First-principles data

Q: What does r2SCAN meta-GGA give for the K–vacancy pair moving on the Ti sublattice in CNTi2 in I41/amd, #141 (an ordered alloy)?
A: The QB(K, TS) from Bader charge analysis is 0.58 e, the μ(K) at the transition state is 0 Bohr magnetons, the defect relaxation volume in the saddle-point configuration is 15.1 Å3, the minimum K-N distance at the transition state is 2.30 Å, the minimum K-C distance at the transition state is 2.39 Å and the minimum K-Ti distance at the transition state is 2.94 Å.